We ran HSE06 on r²SCAN geometries on an O atom (bonded to 3 In and 1 Zn; 3.73 Å from the defect) at interstitial H (charge -1; as H on metal; nearest metals Zn at 1.7 Å, In at 1.9 Å, Zn at 2.6 Å, In at 3.2 Å and In at 3.3 Å) in amorphous In-Ga-Zn-O (In:Ga:Zn = 5:1:3) (remark: such values missed their lab check; a learned potential made the glass; usually not the lowest form at this charge; includes a lasting rearrangement of the glass; the sign means little, as η is near 1) and found that its electric quadrupole coupling constant C_Q of the O-17 nucleus is -2.91 MHz.